Simulation summary

Within DFT-PBE, HfGe2O6 in No. 162 is found to have a density of 7.24 g/cm^3, an energy above the convex hull of competing phases of 21 meV/atom and a cohesive energy E_c of 5.82 eV atom⁻¹.